Calculated properties

1. MoRu3Si2 (space group No. 123), Pt substitutional on Ru (13-fold site), 1 in 12: PBEsol substitution energy E_sub -0.17 eV
2. FeCo2AlC (space group P2/m), Mo substituting for Fe, 1 in 6: r2SCAN substitution energy E_sub 0.28 eV
3. CaPd6Sn6 (space group No. 12), Sb substitutional on Sn (site 2 of 3), 1 in 12: PBEsol substitution energy E_sub 0.33 eV
4. Nb5Te4 (space group No. 87), Sn substitutional on Nb (12-fold site), 1 in 15: r2SCAN substitution energy E_sub 1.25 eV